Simulation summary

| crystal | symmetry | system | method | remark | result |
|---|---|---|---|---|---|
| polar orthorhombic (Pca21) Hf0.5Zr0.5O2 with Sb on 6.25% of the cation sites and compensating vacancies on 1.56% of the O sites | - | stress-free, one quasi-random Hf15Zr15Sb2O63 cell | HSE06 | not checked against measurements | VRH bulk modulus 196 GPa; Hill shear modulus, G_H 104 GPa |
| Cl in place of one Ni atom 4.0 Å below the Ni/Si-terminated NiSi(111) surface | - | axes b < a < c, Cl relaxes off the site | rev-vdW-DF2 | metastable, as a structure with a displaced host atom lies over 1 eV lower | height h of Cl above the top atoms of the bare surface -3.51 angstrom; Cl displacement from the ideal lattice site 0.82 angstrom; minimum Cl–Ni interatomic distance 2.17 angstrom; minimum Cl–Si interatomic distance 2.34 angstrom; Bader charge of the chlorine atom -0.78 e; maximal displacement magnitude among host atoms 0.97 angstrom |
| second intermediate in the aqueous cleavage of the Al-O bond of Al(OH)F(H2O)-OAl(OH)2(H2O) (a cluster model of Al2O3) by H2O2 (keeping its O-O bond) | - | 3 further explicit waters, etchant at 1 mol/L, a path on which the metal first binds the new group; at this point: with the bond whole and a new group other than water on the metal | ωB97M-V/SMD//B3LYP-D4 | - | Wiberg bond index of the Al–O bond to the leaving group 0.38; partial charge on the central Al from IAO population analysis 1.49 e; IAO partial charge of the leaving oxygen atom -0.89 e |
| amorphous SiO2 surface carrying 4.1 × 10¹⁴ OH/cm² | - | band of the C-C stretch of CH3 bonded to C (mixed with the wag of CH2 bonded to C and Si; one mode per cell) at the reacting site after the step O-H* + Si(nPr)Cl3 → O-Si(nPr)Cl2* + HCl, 1.5 nm² cell | r2SCAN+rVV10 | not checked against measurements; one small patch, and a learned potential made the glass; the product may have lower forms | IR intensity per cell with the field normal to the surface 0.0 km/mol |
| gaseous SiI2 | - | 10 Pa in 100 Pa of N2 | unimolecular rate theory on ωB97M(2)//PBE0-D3(BJ) | the same calculation in ωB97M-V missed its lab check on main-group rates | lg(k_upper / s⁻¹) at 100 °C, one-step unimolecular decomposition, sum over channels -28.0; lg(k_upper / s⁻¹) at 200 °C, one-step unimolecular decomposition, sum over channels -20.1; lg(k_upper / s⁻¹) at 300 °C, one-step unimolecular decomposition, sum over channels -15.0; lg(k_upper / s⁻¹) at 400 °C, one-step unimolecular decomposition, sum over channels -11.5 |
| the reactant complex of the gas-phase protolysis MoCl4 + (CH3)3CNH2 → Mo((CH3)3CNH)Cl3 + HCl | - | triplet | PBE0-D3(BJ)//ωB97X-D3(BJ) | not checked against measurements | enthalpy at 298 K with respect to the infinitely separated reactants -109.0 kJ/mol |
| gas-phase electron-impact dissociative ionization TaOBr2 + e⁻ → Br⁺ + TaOBr + 2e⁻ | - | - | ωB97M-V//ωB97X-D3(BJ) | not checked against measurements; a ground state's spin is unsure | reaction threshold energy from thermochemistry at 0 K 16.24 eV |
| the gas-phase dissociation GaCl3(OH2) → GaCl3 + H2O | - | - | B2GP-PLYP-D3(BJ)//ωB97X-D3(BJ) | not checked against measurements | bond strength (BDE, 0 K) 0.80 eV |
| O-site F dopant in a-InGaZnO4 | - | at an O site originally bonded to Ga at 2.02 Å, In at 2.11 Å, In at 2.16 Å, In at 2.29 Å | DD-PBE0 | a learned potential made the glass; not checked against measurements; one site in one model | ΔE for filling V_O with ½F2 (q = 0 → +1, E_F = E_CBM, negative if favorable) -4.38 eV; ΔE for filling V_O with ½F2 (q = +2 → +1, E_F = E_CBM, negative if favorable) -4.49 eV |
| gas-phase reaction Al(CH3CH(CH2)CH3)2(EtCp) → AlH(CH3CH(CH2)CH3)(EtCp) + CH3C(CH2)CH3 | - | - | r2SCAN+rVV10//PBE0-D3(BJ) | the same calculation in ωB97M-V missed its lab check | molar enthalpy of reaction at 298 K 102.5 kJ/mol |
| iridium (Ir) | Fm-3m | N atoms dispersed at random in the lattice interstices, 5.8 per 100 lattice sites | PBEsol | - | density 21.8 g/cc; volume dilatation referred to a perfect lattice of as many sites (uncertain by no less than 0.5 percentage points) 4.1 % |
| bare WC(0001), ending in W | - | reaction SiMe3(NMe2) → SiMe3* + NMe2* (SiMe3(NMe2) = (dimethylamino)trimethylsilane), 0.88 nm² cell | rev-vdW-DF2//r2SCAN+rVV10 | r2SCAN+rVV10 missed its lab check on barriers; a higher saddle may lie on the way; a lower, reacted state exists; an unconfirmed saddle | activation barrier relative to the adsorbed state 0.57 eV |
| the gas-phase reaction Hf(OMe)3(OiPr) → Hf(OH)(OMe)3 + propene | - | - | transition-state theory on ωB97M-V//PBE0-D3(BJ) | not checked against measurements | log10 of the high-pressure-limit rate constant in s⁻¹ at 200 °C -16.2; log10 of the high-pressure-limit rate constant in s⁻¹ at 300 °C -11.0; log10 of the high-pressure-limit rate constant in s⁻¹ at 400 °C -7.3 |
| Y3ReB7 | Cmcm | r2SCAN structure, axes a < c < b | r²SCAN | - | areal ballistic conductance for transport normal to the (111) plane 0.243 ×10¹⁵ S/m² |
| amorphous mixed oxide of indium, gallium and zinc in the atomic proportions 1:2:1 | - | O atom (bonded to 2 In and 2 Zn; 3.06 Å from the defect) at an O vacancy holding one H (charge -1; as H on metal; the missing O was bonded to 1 In, 2 Ga and 1 Zn; nearest metals Zn at 1.8 Å, In at 2.2 Å, Ga at 2.4 Å, Ga at 3.1 Å and Zn at 3.4 Å) | r²SCAN | not checked against measurements; a learned potential made the glass; it may ionize in a larger cell; metals trap two of the electrons, and in HSE06 such forms are almost never as stable as charge +1; without the cell's charged background, about 0.2 eV higher per unit of positive charge; with the core hole its sign may differ | initial-state oxygen 1s core-electron binding energy minus its mean value in the film without defects 0.18 eV; initial-state O 1s core-level shift (CLS) from the same atom's binding energy in the pristine structure 0.15 eV |
| bare Mo(110) | - | ordered monolayer of the carboxylic acid C13H23F3O2 (R-COOH → RCOO* + ½ H2, R = 12,12,12-trifluorododecyl), 4.77 molecules per nm², 1 per cell | BEEF-vdW on rev-vdW-DF2 geometries | not checked against measurements | Φ_bare 4.79 eV |